DFT results

With harmonic transition-state theory on RPBE//rev-vdW-DF2, we obtain for H2O* → OH* + H* on Ru(0001) with 1.9 nm⁻² of preadsorbed 1,3-cyclohexadiene (1.59 nm² cell, chd: 1,3-cyclohexadiene) (remark: any barrier to entering the layer is left out) a log10 of the reactive sticking coefficient at 300 °C, neglecting site blocking by the layer of -7.4.
With harmonic transition-state theory on RPBE//rev-vdW-DF2, we obtain for MoCl5(a) → MoCl4(a) + Cl(a) on the Mo(321) surface with a preadsorbed boron density of 16.2 atoms/nm² (simulation cell of 1.11 nm² in the surface plane) (remark: the search may have missed a lower arrangement of the layer; may be too fast, as any rise to the separated fragments isn't counted) a log10 of the reaction probability per gas-surface collision at 300 °C of 0.0.